Calculated properties

crystal & space group & case & method & remark & result \\
\hline
Ca₂SnAsS₆O₂₄ & R3, rhombohedral & - & r2SCANh & - & volume 14.2 Å3/atom \\
Ba₂Nb₇O₆N₄ & I4/mmm, tetragonal & - & r²SCAN & - & magnetic moment 0.00 μB per atom \\
CuAl₅O₉ & P321, trigonal & - & HSE & - & calculated E_g 2.80 eV \\
BaRuIrAs₂ & I4̄m2, tetragonal & - & r²SCAN & - & volume 21.6 Å3/atom \\
Ra5BiSc2O7 & P4/mmm & - & r²SCAN & - & magnetic moment 0.00 μB per atom \\
(151)-oriented Nb₂B₃ surface & Cmcm, orthorhombic & - & r²SCAN & - & surface energy per unit area 2.74 J m-2 \\
(022̄1)-oriented Ni₂Ga₃ surface & P3̄m1, trigonal & nonmagnetic calculation & r²SCAN & - & surface energy per unit area 1.51 J m-2 \\
(212)-oriented IrCu₂Zn surface & P4/mmm, tetragonal & - & r²SCAN & - & surface energy per unit area 1.98 J m-2 \\
Cs₃Rb₃Sr₄Nb₂O₁₂ & C2/m, monoclinic & - & r2SCAN+rVV10 & - & heat of formation -2.56 eV per atom \\
BiW₂Se₂S₂BrCl₂ & P1, triclinic & - & r²SCAN & - & magnetic moment 0.00 μB per atom \\
Rb3GdHf2O4N2 & C2/m & - & r²SCAN & the magnetic order is undecided & magnetic moment 0.58 μB per atom \\
La₂Cd₂PdO₇ & C2, monoclinic & - & r²SCAN & - & volume 13.5 Å3/atom \\